First-principles data

Within PBEsol on HSE06 geometries, a vacancy of As in zinc-blende GaAs (F-43m) (charge 0, spin 1/2, about Cs symmetry, nucleus: As with 4 Ga at 2.44 to 2.51 Å, 5.99 Å from the atom with the most spin, mean of 2 alike) (remark: this charge is never the stable one) is found to have an eQV_zz/h at the ⁷⁵As nucleus of -22.7 MHz and an atomic spin population (Voronoi partitioning) of 0.024 electrons. As on Si's site next to interstitial H in α-quartz SiO2 (P3221) (charge -1, spin 1/2, about C1 symmetry, nucleus: As with 3 O at 1.87 to 1.98 Å, part of the defect and with the most spin) was studied in HSE06 (remark: this charge is never the stable one), where its eQV_zz/h at the ⁷⁵As nucleus equals -272 MHz, its asymmetry parameter of the electric-field-gradient (EFG) tensor equals 0.21, its atomic spin population (Voronoi partitioning) equals 0.679 electrons, its net s-electron spin within the atom's projector augmented-wave sphere equals 0.013 electrons, its site-projected net spin of p character (PAW sphere) equals 0.378 electrons and its integrated d spin density inside the atomic PAW sphere equals 0.009 electrons. A pair made of As replacing Si and a C vacancy in 4H-silicon carbide (P63mc) (4H polytype, charge 0, spin 1/2, on the hexagonal site of Si and the quasi-cubic site of C, about Cs symmetry, nucleus: As with 3 C at 1.97 to 2.01 Å, part of the defect, 3.07 Å from the atom with the most spin) was studied in r²SCAN on HSE06 geometries, where its eQV_zz/h at the ⁷⁵As nucleus equals -168 MHz and its atomic spin population (Voronoi partitioning) equals 0.034 electrons. Within r²SCAN on HSE06 geometries, As on Si's site next to Zn on Si's site in diamond cubic Si (Fd-3m) (charge +1, spin 1, about C3v symmetry, nucleus: As with 3 Si at 2.39 Å and 1 Zn at 2.44 Å, part of the defect, 2.44 Å from the atom with the most spin) (remark: the ground state is unsure; probably depends on the cell's size) is found to have an eQV_zz/h at the ⁷⁵As nucleus of -103 MHz and an atomic spin population (Voronoi partitioning) of 0.009 electrons. Within DD-PBE0 on HSE06 geometries, As replacing O in monoclinic zirconia (charge 0, spin 1/2, on the O site with 3 Zr at a mean 2.09 Å, about C1 symmetry, nucleus: As with 4 Zr at 2.49 to 2.83 Å and 3 O at 2.60 to 2.81 Å, part of the defect and with the most spin) (remark: this charge is never the stable one) is found to have an eQV_zz/h at the ⁷⁵As nucleus of 263 MHz and an atomic spin population (Voronoi partitioning) of 0.556 electrons. Within DD-PBE0 on HSE06 geometries, As replacing Al in aluminum nitride (charge +1, spin 1/2, about Cs symmetry, nucleus: As with 4 N at 1.92 to 2.04 Å, part of the defect, 2.04 Å from the atom with the most spin) (remark: this charge is never the stable one; the sign means little, as η is near 1) is found to have an eQV_zz/h at the ⁷⁵As nucleus of -13.0 MHz. As replacing Si in β-silicon nitride (P63/m) (charge -2, spin 1/2, about C1 symmetry, nucleus: As with 2 N at 1.88 to 1.91 Å, part of the defect and with the most spin) was studied in r²SCAN on HSE06 geometries (remark: this charge is never the stable one; the sign means little, as η is near 1), where its eQV_zz/h at the ⁷⁵As nucleus equals 175 MHz.